DFT results

At the r2SCAN+D3(BJ) level, GaAlS$_3$ (space group R32) shows a formation energy of -1.02 eV per atom.

At the GGA-PBEsol level, NaScBi2O6 (space group R3) (+3% biaxial strain in the (0001) plane, other dimensions held) shows an energy relative to the unstrained cell of 20.92 meV/atom and a mean in-plane stress, positive in tension of 7.510 GPa.

At the BEEF-vdW level, LiIrTe2 (space group P-3m1) (+6.75% shear strain between [11-20] and [1-100]) shows a lowest optical phonon at the zone centre (negative if imaginary) of 129.9 cm⁻¹.

At the LDA level, ZrTiAs (space group I4/mmm) (at 10 GPa) shows a theoretical band gap of 0.00 eV.

According to r²SCAN, Ba$_2$CdTeO$_6$ (space group R$\bar{3}$) (+1.2% biaxial strain parallel to (0001)) has a lowest optical phonon at the zone centre (negative if imaginary) of 58.54 cm⁻¹, a mean electronic relative permittivity of 4.141 and a long-wavelength refractive index (mean over directions) of 2.035.

At the PET-OMat-S (machine-learned potential) level, Hf3Sn (space group Pm-3n) shows a bulk modulus of 105 GPa.

At the PBEsol+SOC level, LuNbSi (space group P4/nmm) (fixed YNbSi cell) shows a density of states within about 0.2 eV of the Fermi level of 0.982 states/eV per atom.

According to PBEsol+D3(BJ), LiIn$_2$SbTe$_2$ (space group I$\bar{4}$m2) (-0.75% biaxial strain parallel to (110)) has an energy relative to the unstrained cell of 0.562 meV/atom and a mean in-plane stress, positive in tension of -0.295 GPa.